First-principles data

r2SCAN meta-GGA gives TaTiSi4 in F222 (uniaxial strain ε = +4.5% along [100]) a d_max from Ta to its first coordination shell of 2.835 angstrom and an average Poisson strain of -0.594 %.
DFT (PBEsol) gives TaBiPb2O6 in Amm2 ((001) biaxial strain, ε = -2.25%) a d_max from Ta to its first coordination shell of 1.895 angstrom and a perpendicular strain ε⊥ along the (001) normal of 4.248 %.